Computed values

bare silicon (001) surface with a 2×1 reconstruction, band of the Si-H stretch of SiH bonded to three Si (one mode per cell) at the reacting site after the step NH3(g) → NH2* + H* (at the two atoms of one dimer (bare Si and bare Si)), cell covering 2.4 square nanometres by rev-vdW-DF2 (remark: not checked against measurements; the product may have lower forms) -> IR intensity per cell with the field normal to the surface 17 km/mol